Calculated properties

compound  space group  case  theory  remark  result
Al2 C2 Ti3 V1  P-3m1  -  GGA-PBEsol  -  compression modulus 153 GPa
Ho1 Pt1 Si1  Pnma  -  HSE  -  theoretical energy band gap 0.00 eV
Hf4 S8 Te2 Zr1  -  neutral S vacancy (site 2 of 4) in a sheet, 30-atom cell  HSEsol+SOC  -  IP 5.17 eV
Ca2 O3 Zn1(001) slab  Immm  14.5 Å film  LDA+U  -  IP 3.37 eV
Pd1 Pt1 Sc2  Fm-3m  -  DFT-LDA  -  near-Fermi-level density of states (DOS, window half-width ≈ 0.2 eV) 0.685 states/eV per atom; average band velocity magnitude at E_F 5.594 10⁵ m/s
As1 In5 N2 Sb2(010) slab  Cm  8.0 Å film  HSE  -  IP 5.17 eV
La2PdAu3Ge4  C222  -  GGA-PBEsol  -  near-Fermi-level density of states (DOS, window half-width ≈ 0.4 eV) 0.419 states/eV per atom
Cu9 Ni1 Pt2  P-3m1  -  SevenNet-0 (machine-learned potential)  -  compression modulus 156 GPa
Ir2 Ru1 Si2(10-11) slab  P-3m1  11.4 Å film  vdW-DF-C09  doubtful: it includes the strain energy of another functional's geometry  surface formation energy 2.62 J/m2
CaInClBr2  Cmcm  -  PET-OMAD-S (machine-learned potential)  -  mean atomic volume 29.8 Å³/atom
Al2 Co3 W1(101) slab  P4/mmm  7.9 Å film  optB88-vdW  doubtful: it includes the strain energy of another functional's geometry  surface formation energy 3.00 J/m2
Al1 Pb1 Y4 Zn4  P4/m  -  PET-OMat-S (machine-learned potential)  -  heat of formation -0.43 eV atom⁻¹
monoclinic Ag2CO3  -  Ir-on-Ag substitution, 12.5% Ir  GGA-PBEsol  doubtful  net μ_spin per cell 0.425 μB; maximum local spin moment 0.211 μB
Ni1 Rh1 Ta1  C2  -  GGA-PBEsol  doubtful: the cell and its end members may not have kept one structure  ΔE_mix vs. Immm TaRh2 and Immm TaNi2 -29.29 meV per atom
BaTiAs2O8  C2/m  Ge substituting for As, 1 in 8  r²SCAN  doubtful: two programs disagree under PBEsol  energy of substitution 1.24 eV
Ba1 In1 Pt1 Zn1  R3m  -  MACE-MPA-0 (machine-learned potential)  without LO-TO splitting  highest optical phonon frequency at Γ 172 cm-1
Nb3 Pd1 Ti4  Pmmm  neutral Nb vacancy (site 2 of 2), 32-atom cell  HSE  -  near-Fermi-level density of states (DOS, window half-width ≈ 0.4 eV) 0.986 states/eV per atom
Co2 Ni1 Ru1  P3m1  neutral Ru antisite on the Co site (next to 9 Co and 3 Ru), 36-atom cell, from the pure elements  r²SCAN+rVV10  doubtful: it includes the strain energy of another functional's geometry  ΔE_f 0.12 eV
Al2 O9 Sr3 Ti1  P-3m1  neutral Sr vacancy (site 2 of 2), 45-atom cell  GGA-PBEsol  -  near-Fermi-level density of states (DOS, window half-width ≈ 0.4 eV) 0.686 states/eV per atom
C5 Mo4 Ta2  P1  -  HSE  -  near-Fermi-level density of states (DOS, window half-width ≈ 0.4 eV) 0.342 states/eV per atom
Sn2Ge3  I41  neutral Ge interstitial, 30-atom cell  HSE  -  near-Fermi-level density of states (DOS, window half-width ≈ 0.4 eV) 0.116 states/eV per atom
Ga3 La2 Sn1 Zn4  P-4m2  -  r²SCAN  -  a 4.379 angstrom; length of lattice vector c 10.63 angstrom
A15 Mo3Al  -  -  HSE03  -  near-Fermi-level density of states (DOS, window half-width ≈ 0.4 eV) 0.383 states/eV per atom
BeZnTe2  Pmn21  -  PET-MAD-S 1.6 (machine-learned potential)  -  compression modulus 50 GPa